Simulation summary

According to PBEsol, VW2NbSi8 (space group P4/mmm, No. 123) has a bulk modulus B of 207 GPa.
At the PET-OMAD-S (machine-learned potential) level, ordered Mg0.25Cd0.25Zn0.5Te0.25S0.75 (space group Cm, No. 8) shows a bulk modulus B of 58 GPa.
According to AM05, B3N2P (space group Imm2) has a bulk modulus B of 272 GPa.
According to HSE06, Y4BiAsO4 (space group Cmmm, No. 65) has a bulk modulus B of 79 GPa.
At the LDA level, Sc3AlPb (space group Pm-3m, No. 221) shows a bulk modulus B of 54 GPa.
At the SevenNet-l3i5 (machine-learned potential) level, Pd2Au8InSn (space group P-1, No. 2) shows a bulk modulus B of 119 GPa.
At the MACE-MPA-0 (machine-learned potential) level, Sc3SiO (space group P4/mbm, No. 127) shows a bulk modulus B of 105 GPa.
At the PBEsol level, ordered BaSe1.5S0.5 (space group P1, No. 1) shows a bulk modulus B of 37 GPa.